compound  symmetry  case  theory  remark  result
rock-salt PbSe  Fm-3m  interstitial W, with the pure elements as reservoirs  rev-vdW-DF2 with HSE06 band edges  a lower state may be missing; not checked against measurements  defect formation energy E^f for a mid-gap Fermi level 3.89 eV; equilibrium charge state for a mid-gap Fermi level 4 e
monoclinic ZrO2  -  scandium–chlorine complex (Sc_{Zr}–Cl_{O}), charge -1, spin 1/2, on the O site with 3 Zr at a mean 2.09 Å, about C1 symmetry, nucleus: Zr with 7 O at 2.05 to 2.30 Å, 3.29 Å from the atom with the most spin  HSE06  not checked against measurements  ⁹¹Zr quadrupole coupling constant CQ -21.3 MHz; η_EFG 0.39
HF-induced splitting of SiH2(GeH3)-GeH3 (SiGe model cluster) at its Si–Ge bond with H3O⁺ as co-reactant under aqueous conditions  -  3 further explicit waters, etchant at 1 mol/L, its parts already together, associative path  ωB97M-V/SMD//B3LYP-D4  this method missed its lab check  G_rel of the reactant complex (RC) at 25 °C, with the infinitely separated reactants set to zero 28.3 kJ mol⁻¹; G(first intermediate, adduct) − G(separated reactants) at 25 °C 109.6 kJ mol⁻¹; ΔG of the second intermediate vs. separated reactants (bond broken, new group bound to the center, 25 °C) 128.7 kJ mol⁻¹; ΔG(separated reactants → product complex) at 25 °C -39.4 kJ mol⁻¹
gas-phase reaction Pt(CH3)F(CO)2 + HF → PtF2(CO)2 + CH4  -  -  PW6B95-D3(BJ) on a saddle from the learned potential OrbMol-v2  not checked against measurements; DFT didn't confirm this saddle  electronic energy of the singlet transition state relative to the separated reactants 179.1 kJ mol⁻¹
β-Ga2O3  C2/m  calcium–carbon complex (Ca_{Ga}–C_{O}), charge 0, spin 1/2, on the O site with 3 Ga at a mean 1.91 Å and the Ga site with 6 O at a mean 2.00 Å, about C1 symmetry, nucleus: Ca with 5 O at 2.16 to 2.34 Å and 1 C at 2.58 Å, part of the defect, 2.58 Å from the atom with the most spin  HSE06  the isotropic part lacks core polarization  ⁴³Ca hyperfine tensor eigenvalue of smallest absolute value -16.7 MHz; Ca-43 hyperfine principal value with the intermediate modulus -16.8 MHz; principal ⁴³Ca hyperfine coupling largest in magnitude -24.7 MHz
amorphous indium titanium oxide (In:Ti = 5:1 in atomic ratio) with interstitial hydrogen  -  charge +1, as a hydroxyl whose O is bonded to In at 2.13 Å, In at 2.19 Å, In at 2.25 Å, with the next O 1.63 Å from H  r2SCAN  a learned potential made the glass; this method's wavenumbers just missed their lab check  O-H stretching mode frequency (harmonic) 3086 1/cm; O–H bond length 0.996 Å; H Bader charge 0.64 e
Si-terminated bare CoSi2(111) surface (outermost trilayer Si-Co-Si)  -  reacted AlMeCl2 (split into AlCl2 (on Co) and CH3 (on Si)), coverage 0.91 per nm²  r2SCAN on r2SCAN+rVV10 geometries  other products may be lower  adsorbate-modified work function 5.59 eV
migration of the N atom deeper into Al3Ti at its Al-terminated (110) surface  -  the most weakly bound atom of an adsorbed layer of 5.7 N atoms/nm² (4 per cell), with the others left on the surface, from its most stable site up to 2.15 Å deep to that 2.15 to 5 Å deep  BEEF-vdW on rescaled rev-vdW-DF2 geometries  not checked against measurements; a lower route may have been missed  overall energy barrier without zero-point correction 1.15 eV
a single Bi adatom at a close-packed step of Ir(100)  -  -  PBEsol  the same calculation in r2SCAN+rVV10 missed its lab check on metal adatoms  E_ads at the step foot (vs. free atom, negative = bound) -5.618 eV
Ni(111) (clean surface)  -  ordered monolayer of the phosphonic acid C11H26NO3P (R-PO(OH)2 → RPO3H* + ½ H2, R = 11-aminoundecyl), 3.85 molecules per nm², 1 per cell  rev-vdW-DF2  this kind of calculation missed its lab check; such changes were mostly too negative  ΔWF upon coating -1.76 eV
4H-SiC  P63mc  phosphorus–beryllium complex (P_{Si}–Be_{Si}), in its lowest form at each charge  DD-r2SCAN  not checked against measurements  trap level Et − Ev (0/-1) 0.96 eV; dε(0/-1)/dP, referenced to the VBM -5 meV/GPa; pressure coefficient of EC − ε(0/-1) 8 meV/GPa
ScPtGa  Pnma  -  r2SCAN+SOC  not checked against measurements  squared Drude plasma frequency (ħω_p)² along a 27.4 eV²; (ħω_p,b)² 18.2 eV²; square of the intraband plasma energy along the c axis 10.7 eV²